Calculated properties

At the r²SCAN level, an O atom (bonded to 2 In and 2 Zn; 3.12 Å from the defect) at interstitial H (charge +1; as a hydroxyl; nearest metals Zn at 2.3 Å, Ga at 2.5 Å, Zn at 2.6 Å, Ga at 2.7 Å and Zn at 3.4 Å) in amorphous InGaZnO4 (remark: not checked against measurements; a learned potential made the glass; without the cell's charged background, about 0.2 eV higher per unit of positive charge; with the core hole its sign may differ) shows an O 1s binding energy shift in the initial-state approximation, relative to the O mean in the pristine film of 0.08 eV and an O 1s binding energy shift without final-state effects, relative to the same atom in the absence of the defect of 0.60 eV.